Calculated properties

## Nb4BS4 (#140)
DFT-r2SCAN results
mass per unit volume: 3.56 g cm⁻³
decomposition energy (negative if stable): 184 meV/atom
cohesive energy: 5.88 eV/atom
density of states at the Fermi level: 0.21 per eV per atom

## FeZn2 (P4/mmm), (110) surface
DFT-r2SCAN results
workfunction: 4.05 eV